## Sb cluster with 3 atoms on Ru(0001), lowest-energy structure found, unreacted with the surface
r2SCAN+rVV10 results
remark: this method missed its lab check
cluster binding energy per atom vs. separated adatoms on the surface (positive = bound): 0.04 eV
single-atom removal energy, referenced to an isolated adatom on the surface: 0.09 eV
binding energy per atom relative to free atoms (positive = bound): 4.75 eV